At the r²SCAN+rVV10 level, a shorted capacitor of monoclinic (P21/c) Hf0.5Zr0.5O2 (001) between RuAl(110) electrodes (8 cation planes thick, ordered alloy, clamped to the polar phase's lattice, twofold axis a along the polar phase's long axis, CsCl-type RuAl strained to fit the film, abrupt single-domain model, at the narrower of its two interfaces) (remark: not checked against measurements) shows a surface density of contacts between the film's Zr and the electrode's Ru of 6.3 per nm², a minimum distance between Zr in the film and Ru in the electrode of 3.03 angstrom, an avg. contact length, film Zr to electrode Ru of 3.22 angstrom, a surface density of contacts between the film's Zr and the electrode's Al of 5.0 per nm², a minimum distance between Zr in the film and Al in the electrode of 3.22 angstrom and an avg. contact length, film Zr to electrode Al of 3.34 angstrom.

According to DD-PBE0 on HSE06 geometries, a defect pair of an iron substitutional on gallium and a phosphorus substitutional on nitrogen (Fe_Ga–P_N) in GaN (gallium(III) nitride) (charge 0, spin 5/2, about C3v symmetry, nucleus: Ga with 4 N at 1.94 to 1.96 Å, 3.22 Å from the atom with the most spin, mean of 6 alike) (remark: the isotropic part lacks core polarization) has a gallium-69 contact hyperfine constant of 8.20 MHz and an axial hyperfine coupling constant b of ⁶⁹Ga (with A∥ = a + 2b) of 1.02 MHz.

At the r²SCAN ΔSCF on HSE06 geometries level, a C atom (bonded to 1 C at 1.65 Å and 3 Si at 1.91 to 1.94 Å; 1.3 Å from the defect's centre; 1.3 Å into the 4H-SiC from the interface at the Si face (0001) of 4H-SiC) at a regular C-C bond with added O (charge 0; 0.5 Å into the 4H-SiC from the interface at the Si face (0001) of 4H-SiC) in a stack of atomistic model 4 of SiO2 on the basal planes of 4H-SiC (remark: atoms' shifts narrowly missed their lab check; one small model of the interface; a bond of the stack has broken; the named bond stays whole, and another breaks) shows a C 1s XPS peak shift toward higher binding energy relative to the mean line inside defect-free 4H-SiC of 0.66 eV.

According to r²SCAN ΔSCF, a defect pair of a substitutional beryllium dopant and a substitutional tin dopant (Be_C–Sn_C) in cubic C (carbon) (#227) (charge 0, atom: Be with 6 C at 1.66 to 1.89 Å and 1 Sn at 2.06 Å, part of the defect) (remark: such values missed their lab check, which had only other elements; one k-point can split like atoms by about 0.3 eV) has a Be 1s core-level binding energy shift relative to substitutional Be on the C site in charge state -2 of 7.13 eV.

At the HSE06 level, a defect pair of a substitutional gallium dopant and a substitutional tellurium dopant (Ga_Si–Te_Si) in Si (elemental silicon) (in its lowest form at each charge) shows a minimum principal component of the elastic dipole tensor for q = 0 (positive = expansive) of 6.0 eV, a median of the three elastic dipole tensor eigenvalues for the defect with charge 0 (positive when the crystal tends to expand) of 10.2 eV and a largest principal value of the elastic dipole tensor in charge state 0 (positive for lattice expansion) of 10.2 eV.

According to LAK on r²SCAN geometries, a Zn atom (bonded to 4 O; 2.76 Å from the defect) at an O vacancy holding one H (charge +1; as H on metal; the missing O was bonded to 1 In and 2 Ga; nearest metals Ga at 1.8 Å, In at 2.3 Å, Zn at 2.8 Å, Zn at 2.8 Å and Zn at 3.1 Å) in amorphous In-Ga-Zn oxide (In:Ga:Zn = 1:2:1) (remark: such values missed their lab check; a learned potential made the glass) has a ⁶⁷Zn quadrupolar coupling constant C_Q of -16.3 MHz.

At the LDA level, zinc blende GaN with Sr on 16.7% of the cation sites and Ge on 16.7% of the cation sites (stress-free, one quasi-random Ga32Sr8Ge8N48 cell) (remark: not checked against measurements) shows a ΔE relative to wurtzite of 39.7 meV per formula unit.

According to optB88-vdW//rev-vdW-DF2, the reaction Al(acac)(CH3)2* → Al(CH3)2* + acac* on Al/Cu-terminated θ-CuAl2(101) (acac: acetylacetonate) (remark: the same calculation in rev-vdW-DF2 missed its lab check; the barrier may be far too high, as the path may not begin at the reactant's lowest pose; DFT didn't follow the whole path) has a forward barrier Ea,fwd, referenced to the adsorbed reactant of 0.73 eV and a saddle-point energy with respect to the gaseous reactant of -0.58 eV.

At the r²SCAN+rVV10 level, a ferroelectric Pca2_1 ZrO2(001) film sandwiched between Mo(110) electrodes under short-circuit conditions (8 cation planes thick, bcc Mo strained to fit the film, abrupt single-domain model, polarization counted from cubic fluorite, with 1 O added for each outermost cation at its top interface, polarized toward the top interface, planes counted from the interface that the polarization points away from) (remark: not checked against measurements) shows a mean cation Bader charge q_Bader in cation plane 1 of 2.45 e, a mean cation Bader charge q_Bader in cation plane 2 of 2.68 e, a mean cation Bader charge q_Bader in cation plane 3 of 2.68 e, a mean cation Bader charge q_Bader in cation plane 4 of 2.68 e, a mean cation Bader charge q_Bader in cation plane 5 of 2.68 e and a mean cation Bader charge q_Bader in cation plane 6 of 2.68 e.

According to r2SCAN, a Ga atom (bonded to 4 O; 3.59 Å from the defect) at an O vacancy holding two H (charge +2; as one H on metal and a hydroxyl; the missing O was bonded to 3 Ga; nearest metals Ga at 1.7 Å, Ga at 2.1 Å, Ga at 2.9 Å, Ga at 3.3 Å and Ga at 3.4 Å) in Ga2O3 in the amorphous state (remark: not checked against measurements; a learned potential made the glass; without the cell's charged background, about 0.2 eV higher per unit of positive charge; with the core hole its sign may differ) has an initial-state Ga 1s core-level binding energy shift relative to the Ga average in the defect-free film of 0.48 eV and a Ga 1s BE shift (initial state only, same atom, defective minus pristine) of 0.10 eV.

According to r2SCAN, an O atom (bonded to 1 Ga and 2 Zn; 2.83 Å from the defect) at interstitial H (charge -1; as H on metal; nearest metals Zn at 1.7 Å, Ga at 1.7 Å, Ga at 2.7 Å, Zn at 2.8 Å and Zn at 3.1 Å) in amorphous gallium-zinc oxide (1:2 Ga:Zn) (remark: such values missed their lab check; a learned potential made the glass; usually not the lowest form at this charge) has a ¹⁷O quadrupole coupling C_Q (eQV_zz/h) of 4.06 MHz and a η (EFG) of 0.48.

At the HSE06 level, interstitial H near the interface of amorphous HfO2 on amorphous In2O3 (0.9 Å into the amorphous In2O3 from interface 1, bonded to 1 O at charge +1, bonded to 2 In at charge -1, Fermi level at the VBM of amorphous In2O3, against H2 molecules) (remark: one site in one model; not checked against measurements) shows an E_form(q = +1) of -3.51 eV.